Calculated properties

Calculations on a Zn atom (neighbours O at 1.86, 1.87 and 1.92 Å; nearest metal Zn at 3.08 Å; 2.21 Å from the defect) at an O vacancy (charge +2; the missing O was bonded to 1 In, 1 Ga and 1 Zn; nearest metals In at 2.1 Å, Zn at 2.2 Å, Ga at 2.4 Å, Zn at 2.9 Å and Zn at 3.0 Å) in amorphous InGaZnO4 (a-InGaZnO4) with HSE06 on r2SCAN geometries (remark: such values missed their lab check; a learned potential made the glass) yield a ⁶⁷Zn NQCC (C_Q) of 58.0 MHz and an electric field gradient asymmetry parameter of 0.41.